Calculated properties

formula & case & functional & remark & result \\
\hline
ABC-type thermal ALD of Ni on Ni(111) (A = NiCl2, B = O2, C = NH3) & doses: 10 Pa for 2 s then 100 Pa for 10 s then 100 Pa for 10 s, with 5 s purges & a mean-field microkinetic model on rev-vdW-DF2 (worse than guessing on published processes) & this model missed its lab check; growth may be false or begin too cold, as the functionals may put it too far downhill; may miss an oxide, with no Hubbard U; saturation is unsure, as dense layers rebuild the surface; by-products leave only because the model's crowding weakens their binding; unlimited, CVD-like growth from an endless supply of gas, with solid NiO favoured & net Ni growth per cycle (400 °C) 3.1 atoms/nm² \\
thermal atomic layer deposition of NiSi on the Ni/Si-terminated (111) surface of NiSi by sequential exposure to Ni(acac)2 and SiH4 & doses: 10 Pa for 2 s then 100 Pa for 10 s, with 5 s purges, acac: acetylacetonate & a mean-field microkinetic model on rev-vdW-DF2 (worse than guessing on published processes) & this model missed its lab check; growth from the precursor alone may be false; the model has no sink for the precursor's carbon, so any that stays limits growth; saturation is unsure, as dense layers rebuild the surface; no growth of NiSi, with solid SiO2 favoured; that may be false, as this functional puts deposition too far uphill & net Ni growth per cycle (100 °C) 0.00 atoms/nm²; net Si growth per cycle (100 °C) 0.012 atoms/nm² \\